Computed values

With r2SCAN+rVV10, we obtain for a F dopant on a Sb site (FSb) in ordered Ga0.5Al0.5Sb (P-4m2) (ordered alloy) (remark: this charge state isn't settled) a Bader charge of the F atom (defect charge +2) of -0.98 e, a Bader charge of the F atom (defect charge 0) of -1.01 e and a Bader charge of the F atom (defect charge -2) of -1.00 e.